DFT results

YRh₂Sn intermetallic in I4/mmm by r2SCAN → resistivity times mean free path, ρλ (in the basal plane) 45.48 10⁻¹⁶ Ω m², resistivity times mean free path, ρλ (along c) 6.988 10⁻¹⁶ Ω m²
SbGa3P2As2 in P3m1, at 4 GPa by GFN1-xTB (tight binding) → lowest optical phonon at the zone centre (negative if imaginary) -40.46 cm⁻¹
rhodium indium bromide (RhInBr₆) in C2 by rVV10 → theoretical band gap 1.28 eV
Sc2InAlN4 in Pm, +2% uniaxial strain along [010], other dimensions held by PBEsol → static dielectric constant 13.6
hafnium indium nitride (Hf₂InN) in P6₃/mmc, (11-20) biaxial strain, ε_∥ = +3%, ε_⊥ = 0 by r2SCAN → mean distance to the nearest neighbour 2.490 Å, shortest distance from Hf to its first shell of neighbours 2.263 Å, longest distance from Hf to its first shell of neighbours 2.306 Å
Mg₅TiSn₂ intermetallic in C222 by MACE-MPA-0 (machine-learned potential) → bulk modulus 52 GPa
Na2SrSnBr6 in R3 by HSE06 → lowest optical phonon at the zone centre (negative if imaginary) 46.98 cm⁻¹
beryllium mercury zinc telluride (BeHgZn₂Te₄) in I-4 by PBEsol → elastic Debye temperature 212.0 K
WPtS₃Se in P3m1 by r²SCAN+SOC → density of states within about 0.2 eV of the Fermi level 0.155 states/eV per atom
Mg2NiSi in P63/mmc by MACE-MPA-0 (machine-learned potential) → volume 15.7 Å³/atom
TaW₇ intermetallic in P4/mmm by r2SCAN (remark: without LO-TO splitting) → highest zone-center phonon 222 cm-1
tin niobium oxide (SnNb₂O₆) in C2/c by r²SCAN+D3(BJ)-ATM → theoretical smallest direct gap 2.050 eV